DFT results

formula & symmetry & theory & 3d-projected local density of states at the Fermi level per eV per calcium atom & 4d-projected local density of states at the Fermi level per eV per yttrium atom & 3d-projected local density of states at the Fermi level per eV per zinc atom \\
\hline
tetragonal ZnY$_2$Ca & P4/mmm & r²SCAN & 0.21 & 0.78 & 0.022 \\